Simulation summary

Formula & Space group & System & Method & Remark & Result \\
\hline
Mn3Zn11 & No. 71 & biaxially strained by -1% in the (001) plane & MACE-MPA-0 (machine-learned potential) & - & strain energy per atom 1.401 meV/atom; mean biaxial stress (tension positive) -1.531 GPa \\
rhombohedral ScCuO2 & - & biaxially strained by +1.5% in the (0001) plane & TPSS & - & strain energy per atom 3.516 meV/atom; mean biaxial stress (tension positive) 3.204 GPa \\
AgCuIn2S4 & No. 121 & applied [001]–[110] shear of +3.38% & PBEsol+D3(BJ) & - & strain energy per atom 2.079 meV/atom; shear stress component 0.930 GPa \\
Ti2MoGe6 & No. 21 & biaxially strained by +0.5% in the (001) plane & SevenNet-l3i5 (machine-learned potential) & - & strain energy per atom 0.590 meV/atom; mean biaxial stress (tension positive) 1.174 GPa \\
Sc4Au3Cu & P4/mmm & +1.5% biaxial strain in the (001) plane, other dimensions held & r²SCAN & doubtful & strain energy per atom 6.022 meV/atom \\
α-V2O5 & No. 59 & applied [001]–[010] shear of +4.5% & CHGNet 0.3.0+D3(BJ) (machine-learned potential) & - & strain energy per atom 2.149 meV/atom; shear stress component 1.214 GPa \\
zircon ScVO4 & - & (110) plane strained biaxially by +3%, remaining dimensions unchanged & HSE & doubtful: two programs disagree under PBEsol & strain energy per atom 22.29 meV/atom \\
CdAg3 & No. 194 & biaxially strained by -1.5% in the (0001) plane & CHGNet 0.3.0 (machine-learned potential) & - & strain energy per atom 2.104 meV/atom; mean biaxial stress (tension positive) -1.262 GPa \\
Pd7Al & I4/mmm & -1.6% biaxial strain in the (001) plane & GFN1-xTB (tight binding) & - & strain energy per atom 1.910 meV/atom; mean biaxial stress (tension positive) -1.946 GPa \\
In6WO12 & No. 148 & ε = +3.6% along [0001], all other strain components zero & PET-OMAD-S (machine-learned potential) & - & strain energy per atom 12.21 meV/atom; uniaxial stress (tension positive) 8.272 GPa \\
LuHI2 & No. 194 & ε = +1.6% along [11-20], all other strain components zero & PET-MAD-S 1.6+D3(BJ) (machine-learned potential) & - & strain energy per atom 1.982 meV/atom; uniaxial stress (tension positive) 1.506 GPa \\
C4Cl3CoO4Si & No. 146 & ε = +1.5% along [11-20], all other strain components zero & rVV10 & - & strain energy per atom 0.210 meV/atom; uniaxial stress (tension positive) 0.232 GPa \\